DFT results

compound, space group, system, method, remark, result
AlH2Br(ads) → AlH2(ads) + Br(ads) on the Mo(110) surface, -, -, harmonic transition-state theory on rev-vdW-DF2, "this method missed its lab check on barriers; only an estimate, as no saddle converged", "log10 of the forward rate coefficient in s⁻¹ at 200 °C 12.5; log10 of the forward rate coefficient in s⁻¹ at 300 °C 12.8; log10 of the forward rate coefficient in s⁻¹ at 400 °C 12.9; log10 of the reverse rate constant in s⁻¹ at 300 °C, per site at unit coverages 8.7; reactive sticking coefficient at 300 °C (log10) 0.0"
α-cristobalite SiO2(101) with 4.9 F per nm², -, "ligand transfer F* + GeCl4 → Cl* + GeFCl3, which hands Cl to a top Si atom (originally bonded to 3 O and 1 F), 1.63 nm² cell", r2SCAN+rVV10, -, Bader atomic charge of the reacting silicon atom in the transition-state structure 3.31 e; Bader atomic charge of the reacting fluorine atom in the transition-state structure -0.80 e; Bader atomic charge of the reacting germanium atom in the transition-state structure 2.06 e; Bader atomic charge of the reacting chlorine atom in the transition-state structure -0.63 e
reaction Ru(acac)3* → Ru(CH3C(O)CHC(CH2)O)(acac)2* + H* on Ru(0001) precovered with 7.5 H per nm², -, "1.59 nm² cell, acac: acetylacetonate", rev-vdW-DF2, -, "d(C–H) at the transition state for the bond being cleaved 1.43 angstrom; ν‡ (magnitude of the imaginary frequency, fixed slab) 757 cm⁻¹; q_Bader(ads) at the TS -1.08 e; zero-point vibrational energy correction to the forward reaction barrier -0.14 eV"
a 2-atom Al cluster on bare α-Al2O3(0001), -, unreacted with the surface, rev-vdW-DF2, the same calculation in r2SCAN+rVV10 missed its lab check, energy of the heaped or upright form less the flat-lying form -0.12 eV
KCu4Sb2, "R-3m, #166", r2SCAN structure, r2SCAN + Boltzmann transport with a constant mean free path, "this method missed its lab check; the mean Hall coefficient's sign depends on the scattering that is assumed; so anisotropic that a polycrystal's value can lie far from the mean; numerically unsure, as it hardly conducts in one direction", "ordinary Hall effect (OHE) coefficient in a weak a-axis magnetic field at 295 K (negative for electrons) 19.5 ×10⁻¹⁰ m³/C; low-field ordinary Hall coeff. (295 K, B ∥ c, n-type negative) 5.73 ×10⁻¹⁰ m³/C; low-field ordinary Hall constant at 295 K, averaged over field directions (positive if hole-like) 14.9 ×10⁻¹⁰ m³/C"
non-crystalline InGaZnO4, -, "Ga atom (bonded to 4 O; to 5 O without the defect; 2.30 Å from the defect) at an O vacancy (charge 0; the missing O was bonded to 2 Ga and 1 Zn; nearest metals Ga at 2.3 Å, Zn at 2.7 Å, Ga at 3.1 Å, Ga at 3.2 Å and Zn at 3.5 Å)", r2SCAN meta-GGA, such values missed their lab check; a learned potential made the glass; includes a lasting rearrangement of the glass, ⁷¹Ga quadrupole coupling C_Q (eQV_zz/h) 52.9 MHz; η (EFG) 0.42
"substrate-free Hf0.5Zr0.5O2 film 2 cation layers thick, cut parallel to the (110) plane of the tetragonal P42/nmc crystal", -, "indexed on a 3.6 × 3.6 × 5.2 Å cell, Hf and Zr in alternate planes, with 2 H2O taken up on each face per 26 Å² cell", r2SCAN+rVV10, not checked against measurements, "cation layer 1–2 spacing change vs. bulk (layer 1 at surface, avg. of both sides) 0.8 %"
decomposition of adsorbed CH3N to adsorbed CH3 and adsorbed N on the silicon-terminated (10-11) face of hexagonal MoSi2, -, -, RPBE//rev-vdW-DF2, not checked against measurements, ΔE of reaction with adsorbates at infinite separation 0.06 eV